Computed values

DFT-PBEsol gives polar Pca2₁ Hf₀.₅Zr₀.₅O₂ with cation-site fractions of 3.12% La and 3.12% P (σ = 0, one Hf₁₅Zr₁₅LaPO₆₄ SQS supercell, coherent polarization reversal with polar/spacer layer exchange) (remark: the same calculation in r2SCAN+rVV10 missed its lab check; real films switch at far lower fields) an intrinsic switching field from the maximum slope of the energy path, forward of 11.4 MV/cm and an intrinsic coercive field from the maximum slope of the switching path, backward of 6.8 MV/cm.
r²SCAN ΔSCF on r²SCAN+rVV10 geometries gives a C atom (in C4H10AlO; bonded to 3 H and Al) of the adsorbed product of the step AlMe2(OiPr) → AlMe(OiPr)* + Me* on bare TiN(100) (coverage 0.86 per nm²) (remark: not checked against measurements; the program warned about the relaxation's electronic state; the product may have lower forms) an initial-state part of the C 1s shift (relative to C bonded to 3 H and Al in gaseous AlMe2(OiPr), after adding the adsorbate-free surface's work function) of 0.07 eV.
DFT-HSE06 predicts that S replacing P complexed with N replacing P (S_P–N_P) in cubic GaP (charge 0, spin 1/2, about Cs symmetry, nucleus: Ga with 4 P at 2.36 to 2.37 Å, 7.33 Å from the atom with the most spin) (remark: this charge is never the stable one; rough, as it's sensitive to the k-mesh; the isotropic part lacks core polarization) has a Fermi contact term for ⁶⁹Ga of 87.0 MHz and a ⁶⁹Ga anisotropic hyperfine parameter b (A∥ = a + 2b) of 2.23 MHz.
PBEsol on rescaled r²SCAN geometries gives a free-standing 0.21 nm thick (100) film of W2N (I41/amd) (1 atomic layer, 300 K, current along [001]) (remark: not checked against measurements) a ballistic conductance per unit width of 2.71 G₀/nm, a ballistic Landauer conductance per cross-sectional area G/A of 0.980 ×10¹⁵ S/m², an area-normalized ballistic conductance relative to bulk of 1.32, a σ/σ_bulk in the constant relaxation time approximation with τ = τ_bulk of 1.08 and a fraction of the ballistic conductance carried by the more conductive spin channel of 50 %.